At the DFT-PBE level, a (010)-oriented surface of orthorhombic NiCoSi [Pnma] (7.3 Å slab) shows a DOS within ~0.2 eV of EF of 1.019 states/eV per atom. According to PET-OMat-S (machine-learned potential), tetragonal Al₄PtCoRu₂ [P4/mmm] has a frequency of the lowest Γ-point optical mode (negative values denote imaginary frequencies) of 80.29 cm⁻¹. According to optB88-vdW, a (101)-oriented surface of beta-Zn₂BaP₂ (3.8 Å slab) has a calculated energy band gap of 0.50 eV. At the HSE06@PBE level, a (110)-oriented surface of zinc-blende Si₀.₅Ge₀.₅ (5.9 Å layer with hydrogen surface passivation) shows a VBM depth below vacuum of 5.10 eV. At the DFT-PBE level, Sn substituting for Si (site 4 of 4) in GeSi2N4 [Pm] (1 in 8) shows a calculated largest energy gap near the Fermi level of 2.928 eV and a calculated energy separation between the highest filled and lowest empty states of 2.928 eV. At the MACE-MPA-0 (machine-learned potential) level, the neutral point defect Li_{Mg} in half-Heusler BiMgLi (24-atom host supercell, chemical potentials taken from the elemental phases) shows an E_form of -0.35 eV. According to PBEsol+D3(BJ), a 2D sheet of rhombohedral BiSbSeTe₂ [R3m] (number of layers: 3) has a CBM effective mass of 0.08 m₀. According to DFT-PBEsol, a (001)-oriented surface of MnP-type tungsten phosphide (9.3 Å slab) has a work function of 4.89 eV.